DFT results

| compound | space group | functional | result |
|---|---|---|---|
| K2NiAs2 | Cmcm, orthorhombic | r2SCAN+rVV10 | heat of formation -0.53 eV per atom |
| CaMgTi2O6 | P4_2/nmc, tetragonal | r2SCAN meta-GGA | volumetric mass density 4.05 g cm⁻³; cohesive energy of the solid 6.33 eV per atom |